{"formula": "alpha-alumina", "sg": "#167", "case": "pair made of substitutional C on the O site and an interstitial H atom (C(O)–H(i)), charge -1, C1 symmetry, atom: the defect's H, with 1 C and 1 Al as neighbours", "xc": "DFT-r2SCAN", "∠C–H–Al [deg]": 74}